Simulation summary

Calculations on an ordered monolayer of the amine C8H19N (R-NH2 → RNH2*, R = octyl) on unmodified rhenium (0001) (4.36 molecules per nm², 2 per cell) with rev-vdW-DF2 yield a number of gauche defects in the chains of 0 per cell, a ⟨N_bonds⟩ (molecule–surface) of 1 per molecule and an average N(molecule)–Re(surface) bond distance of 2.33 Å.

With rev-vdW-DF2, we obtain for an ordered monolayer of the alcohol C8H18O (R-OH → RO* + H*, R = octyl, H* on a surface anion) on bare rutile SnO2(110) (3.11 molecules per nm², 2 per cell) (remark: sensitive to the slab's thickness) a number of gauche defects in the chains of 0 per cell, a ⟨N_bonds⟩ (molecule–surface) of 1 per molecule and an average O(molecule)–Sn(surface) bond distance of 2.08 Å.

With rev-vdW-DF2, we obtain for an ordered monolayer of the alcohol C4H10O (R-OH → RO* + H*, R = butyl, H* on a surface anion) on bare La2O3(0001) in its hexagonal polymorph (2.99 molecules per nm², 2 per cell) (remark: includes a rearrangement of the surface) a number of gauche defects in the chains of 0 per cell, a ⟨N_bonds⟩ (molecule–surface) of 3 per molecule and an average O(molecule)–La(surface) bond distance of 2.61 Å.

Calculations on an ordered monolayer of the carboxylic acid C11H5F17O2 (R-COOH → RCOO* + H*, R = 1H,1H,2H,2H-perfluorodecyl, H* on a surface anion) on bare monoclinic ZrO2(001) substrate (3.73 molecules per nm², 1 per cell) with rev-vdW-DF2 (remark: includes a rearrangement of the surface) yield a number of gauche defects in the chains of 0 per cell, a ⟨N_bonds⟩ (molecule–surface) of 3 per molecule and an average O(molecule)–Zr(surface) bond distance of 2.37 Å.

Calculations on an ordered monolayer of the phosphonic acid C11H25O3P (R-PO(OH)2 → RPO3H* + H*, R = undecyl, H* on a surface anion) on bare wurtzite ZnO(10-10) (2.39 molecules per nm², 2 per cell) with rev-vdW-DF2 (remark: protons moved, so the layer isn't quite the equation's product) yield a number of gauche defects in the chains of 0 per cell, a ⟨N_bonds⟩ (molecule–surface) of 2 per molecule and an average O(molecule)–Zn(surface) bond distance of 1.94 Å.

Calculations on an ordered monolayer of the alcohol C10H5F17O (R-OH → RO* + ½ H2, R = 1H,1H,2H,2H-perfluorodecyl) on unmodified copper (111) (2.6 molecules per nm², 1 per cell) with rev-vdW-DF2 yield a number of gauche defects in the chains of 0 per cell, a ⟨N_bonds⟩ (molecule–surface) of 3 per molecule and an average O(molecule)–Cu(surface) bond distance of 2.03 Å.

With rev-vdW-DF2, we obtain for an ordered monolayer of the thiol C12H26S (R-SH → RS* + ½ H2, R = dodecyl) on bare Pd(111) (4.36 molecules per nm², 2 per cell) (remark: r2SCAN+rVV10's magnetism here may be an artefact) a number of gauche defects in the chains of 0 per cell, a ⟨N_bonds⟩ (molecule–surface) of 2.5 per molecule and an average S(molecule)–Pd(surface) bond distance of 2.39 Å.

Calculations on an ordered monolayer of the carboxylic acid C13H23F3O2 (R-COOH → RCOO* + H*, R = 12,12,12-trifluorododecyl, H* on a surface anion) on adsorbate-free GaN(10-10) (4.06 molecules per nm², 2 per cell) with rev-vdW-DF2 yield a number of gauche defects in the chains of 0 per cell, a ⟨N_bonds⟩ (molecule–surface) of 1.5 per molecule and an average O(molecule)–Ga(surface) bond distance of 1.96 Å.

With rev-vdW-DF2, we obtain for an ordered monolayer of the phosphonic acid C8H19O3P (R-PO(OH)2 → RPO3H* + H*, R = octyl, H* on a surface anion) on bare rutile GeO2(110) (3.74 molecules per nm², 2 per cell) (remark: sensitive to the slab's thickness; a proton has passed between the heads, so the equation gives their average form) a number of gauche defects in the chains of 0 per cell, a ⟨N_bonds⟩ (molecule–surface) of 1.5 per molecule and an average O(molecule)–Ge(surface) bond distance of 1.96 Å.

Calculations on an ordered monolayer of the thiol C12H23F3S (R-SH → RS* + ½ H2, R = 12,12,12-trifluorododecyl) on adsorbate-free RuAl(110) (3.99 molecules per nm², 1 per cell) with rev-vdW-DF2 (remark: r2SCAN+rVV10's magnetism here may be an artefact) yield a number of gauche defects in the chains of 0 per cell, a ⟨N_bonds⟩ (molecule–surface) of 2 per molecule and an average S(molecule)–Ru(surface) bond distance of 2.34 Å.

Calculations on an ordered monolayer of the amine C18H39N (R-NH2 → RNH2*, R = octadecyl) on unmodified ruthenium (0001) (5.29 molecules per nm², 1 per cell) with rev-vdW-DF2 yield a number of gauche defects in the chains of 0 per cell, a ⟨N_bonds⟩ (molecule–surface) of 1 per molecule and a N(molecule)–Ru(surface) bond length of 2.23 Å.

With rev-vdW-DF2, we obtain for an ordered monolayer of the phosphonic acid C11H23O3P (R-PO(OH)2 → RPO3H* + ½ H2, R = undec-10-enyl) on adsorbate-free TiN(100) (3.2 molecules per nm², 2 per cell) a number of gauche defects in the chains of 0 per cell, a ⟨N_bonds⟩ (molecule–surface) of 2 per molecule and an average O(molecule)–Ti(surface) bond distance of 2.08 Å.

Calculations on an ordered monolayer of the amine C8H19N (R-NH2 → RNH2*, R = octyl) on clean α-Al2O3(1-102) surface (4.11 molecules per nm², 1 per cell) with rev-vdW-DF2 yield a number of gauche defects in the chains of 0 per cell, a ⟨N_bonds⟩ (molecule–surface) of 1 per molecule and a N(molecule)–Al(surface) bond length of 2.02 Å.

Calculations on an ordered monolayer of the carboxylic acid C7H5F9O2 (R-COOH → RCOO* + ½ H2, R = 1H,1H,2H,2H-perfluorohexyl) on bare Ni(111) (2.75 molecules per nm², 1 per cell) with rev-vdW-DF2 yield a number of gauche defects in the chains of 0 per cell, a ⟨N_bonds⟩ (molecule–surface) of 2 per molecule and an average O(molecule)–Ni(surface) bond distance of 1.93 Å.

Calculations on an ordered monolayer of the phosphonic acid C10H6F17O3P (R-PO(OH)2 → RPO3* + H2, R = 1H,1H,2H,2H-perfluorodecyl) on unmodified tantalum (110) (3.72 molecules per nm², 2 per cell) with rev-vdW-DF2 yield a number of gauche defects in the chains of 2 per cell, a ⟨N_bonds⟩ (molecule–surface) of 5 per molecule and an average O(molecule)–Ta(surface) bond distance of 2.25 Å.

With rev-vdW-DF2, we obtain for an ordered monolayer of the alcohol C10H5F17O (R-OH → RO* + ½ H2, R = 1H,1H,2H,2H-perfluorodecyl) on unmodified silver (111) (2.78 molecules per nm², 1 per cell) a number of gauche defects in the chains of 0 per cell, a ⟨N_bonds⟩ (molecule–surface) of 3 per molecule and an average O(molecule)–Ag(surface) bond distance of 2.30 Å.

Calculations on an ordered monolayer of the phosphonic acid C11H25O4P (R-PO(OH)2 → RPO3H* + ½ H2, R = 11-hydroxyundecyl) on unmodified aluminum (111) (4.84 molecules per nm², 1 per cell) with rev-vdW-DF2 yield a number of gauche defects in the chains of 0 per cell, a ⟨N_bonds⟩ (molecule–surface) of 2 per molecule and an average O(molecule)–Al(surface) bond distance of 1.96 Å.

With rev-vdW-DF2, we obtain for an ordered monolayer of the amine C8H19N (R-NH2 → RNH2*, R = octyl) on adsorbate-free MgO(100) (3.79 molecules per nm², 1 per cell) a number of gauche defects in the chains of 0 per cell, a ⟨N_bonds⟩ (molecule–surface) of 1 per molecule and a N(molecule)–Mg(surface) bond length of 2.29 Å.

Calculations on an ordered monolayer of the alcohol C10H5F17O (R-OH → RO* + H*, R = 1H,1H,2H,2H-perfluorodecyl, H* on a surface anion) on bare rutile TiO2(110) (3.49 molecules per nm², 2 per cell) with rev-vdW-DF2 (remark: sensitive to the slab's thickness; protons moved, so the layer isn't quite the equation's product) yield a number of gauche defects in the chains of 1 per cell, a ⟨N_bonds⟩ (molecule–surface) of 1 per molecule and an average O(molecule)–Ti(surface) bond distance of 2.08 Å.

With rev-vdW-DF2, we obtain for an ordered monolayer of the carboxylic acid C12H25NO2 (R-COOH → RCOO* + ½ H2, R = 11-aminoundecyl) on unmodified platinum (111) (4.28 molecules per nm², 2 per cell) a number of gauche defects in the chains of 0 per cell, a ⟨N_bonds⟩ (molecule–surface) of 2 per molecule and an average O(molecule)–Pt(surface) bond distance of 2.12 Å.

Calculations on an ordered monolayer of the carboxylic acid C19H38O2 (R-COOH → RCOO* + ½ H2, R = octadecyl) on bare WC(0001), ending in W (4.55 molecules per nm², 1 per cell) with rev-vdW-DF2 (remark: a carboxylate has bent over, and binds through its carbon too) yield a number of gauche defects in the chains of 0 per cell, a ⟨N_bonds⟩ (molecule–surface) of 5 per molecule, an average O(molecule)–W(surface) bond distance of 2.01 Å and an average C(molecule)–W(surface) bond distance of 2.49 Å.

With rev-vdW-DF2, we obtain for an ordered monolayer of the thiol C11H22S (R-SH → RS* + ½ H2, R = undec-10-enyl) on bare Au(111) (5.49 molecules per nm², 2 per cell) (remark: without the metal adatoms that real thiolates bind; without the herringbone reconstruction) a number of gauche defects in the chains of 0 per cell, a ⟨N_bonds⟩ (molecule–surface) of 2 per molecule and an average S(molecule)–Au(surface) bond distance of 2.52 Å.

With rev-vdW-DF2, we obtain for an ordered monolayer of the alkyne C14H26 (Ge-H* + R-C≡CH → Ge-CH=CHR*, R = dodecyl) on Ge(111), with one H on each top Ge atom (3.61 molecules per nm², 1 per cell) a number of gauche defects in the chains of 0 per cell, a ⟨N_bonds⟩ (molecule–surface) of 1 per molecule and a C(molecule)–Ge(surface) bond length of 1.96 Å.